DFT results

Crystal & Symmetry & Functional & Result \\
\hline
La2 Pd1 Pt3 Zn4 & P-4m2 & r2SCAN & La 5d partial density of states at the Fermi level per eV per La atom 0.76; La 4f partial density of states at the Fermi level per eV per La atom 0.097; Pd 4d partial density of states at the Fermi level per eV per Pd atom 0.14; Pt 5d partial density of states at the Fermi level per eV per Pt atom 0.18; Zn 3d partial density of states at the Fermi level per eV per Zn atom 0.009 \\
Mg5 Ni1 Y1 & Cmcm & r2SCAN & second-order elastic constant C44 19.4 GPa; second-order elastic constant C55 55.0 GPa; second-order elastic constant C66 43.5 GPa \\
Ba1 Ge1 O3 & P-1 & r2SCAN & formation energy per atom -2.50 eV/atom \\
Ag1 Mg5 & P-62m & r2SCAN & second-order elastic constant C11 85.3 GPa; second-order elastic constant C12 30.9 GPa; second-order elastic constant C13 23.4 GPa; second-order elastic constant C33 103 GPa; second-order elastic constant C44 33.6 GPa \\